First-principles data

θ-Ni2Si by vdW-DF-cx (remark: doubtful: it includes the strain energy of another functional's geometry) -> ΔHf -0.51 eV per atom [observed: Ni2Si (anti-PbCl2 type, low-temperature form, Pnma): formation enthalpy -132 kJ/mol, or -0.455 eV/atom (298 K)]
Co3NiC2 [Pm, monoclinic] by DFT-PBEsol -> ΔHf 0.02 eV per atom
ZrWMo2N4 [P2/m, monoclinic] by LAK (remark: doubtful: it includes the strain energy of another functional's geometry) -> ΔHf -0.60 eV per atom
La2Se2HI [Pmm2, orthorhombic] by PBE+D3(BJ) -> ΔHf -1.66 eV per atom
LaGe [Cmcm] by DFT-PBE -> ΔHf -0.52 eV per atom
TiAl2 [Fm-3m, cubic] by DFT (LDA) -> ΔHf 0.27 eV per atom
TiIrCo2 [P4/mmm, tetragonal] by MACE-MPA-0 (machine-learned potential) -> ΔHf -0.42 eV per atom
VCoGe [P6_3/mmc, hexagonal] by DFT-PBE -> ΔHf -0.23 eV per atom
Cr20Mn3P6 [Fm-3m, cubic] by DFT-PBE -> ΔHf -0.14 eV per atom
HfSiC2 [P6_3mc, hexagonal] by DFT-r2SCAN (remark: doubtful: it includes the strain energy of another functional's geometry) -> ΔHf -0.17 eV per atom
Ga2B2PSb3 [R3m, rhombohedral] by LAK (remark: doubtful: it includes the strain energy of another functional's geometry) -> ΔHf 0.09 eV per atom
Sc2CuSnN4 [P-6m2] by DFT-PBEsol -> ΔHf -0.60 eV per atom